First-principles data

| Compound | Symmetry | Functional | Remark | Excess enthalpy over a mechanical mixture of Cm Hg2OS and Cm Hg2OTe [meV per atom] |
|---|---|---|---|---|
| Hg4O2TeS | Cm | SOGGA | doubtful: the cell and its end members may not have kept one structure | -2.611 |